Calculated properties

r2SCAN, for its lowest face run on ZrTa3C4 (I4/mmm) finished: γ_s = 1.68 J/m², work function = 3.42 eV
DFT (PBEsol) run on Nb3AlC(150) slab (Cmcm, #63) finished: work function φ = 3.97 eV
HSE06 hybrid DFT run on Bi12NiIn3O28 (P1) finished: theoretical smallest direct band-gap energy E_g,dir = 1.78 eV
r2SCAN meta-GGA run on DyMn2O6 (P-31m) (remark: 4f moments left out) finished: largest atomic magnetic moment = 2.29 μB, μ_0M = 0.58 T, abs(P(E_F)) = 100 %, energy change from FM to the most stable non-FM ordering = 13 meV per magnetic atom
r2SCAN meta-GGA run on BaMg11(110) slab (I4_1/amd, #141) finished: γ_surf = 0.80 J/m²
r2SCAN meta-GGA run on Zn3In2F8 (R-3m) finished: volume per atom = 17.8 Å3/atom
r2SCAN meta-GGA run on Co3In2 (R-3m, #166) finished: density = 8.75 g cm⁻³, E_compound − E_competing phases = 118 meV atom⁻¹, atomization energy per atom = 3.68 eV per atom, density of states at the Fermi energy = 0.93 per eV per atom
r2SCAN meta-GGA run on K2SiAs2 (Ibam, #72) finished: minimum swap energy ΔE_swap over pairs of unlike atoms = 2.55 eV
r2SCAN+rVV10 run on CaCu5-type LaNi5 (P6/mmm) finished: density = 8.66 g cm⁻³, E_compound − E_competing phases = -29 meV atom⁻¹, atomization energy per atom = 5.03 eV per atom, density of states at the Fermi energy = 0.69 per eV per atom; vs experimental value: density 8.27 g/cm³ (CaCu5 type, calculated from unit cell)
r2SCAN meta-GGA run on PmCd2Sn(112) slab (P4/mmm, #123) finished: work function φ = 3.48 eV
r2SCAN meta-GGA run on Ho2AlSi2(110) slab (Immm, #71) finished: work function φ = 4.37 eV
r2SCAN meta-GGA run on HoAgTe2(001) slab (P-42_1m, #113) finished: γ_surf = 0.37 J/m²
r2SCAN meta-GGA run on Fe2Pd (Fd-3m, #227), carbon interstitial (C_i) finished: C binding energy (one added atom) = -2.15 eV, volume occupied by a single inserted C atom = 9.1 Å³, change in the cell's net magnetic moment due to a single carbon interstitial = -1.42 μB
r2SCAN meta-GGA run on Ag16Mg8Ge7SiO32 (I-4, #82) finished: volume per atom = 13.6 Å3/atom
HSE06 with spin-orbit coupling where it matters, at 300 K run on tetragonal Y2Ge2O7, carriers: electrons finished: HSE06 electron DOS mass = 0.46 m_e
HSE06 hybrid DFT run on Ca3Zn2P4 (C2/m, #12) finished: theoretical smallest direct band-gap energy E_g,dir = 0.14 eV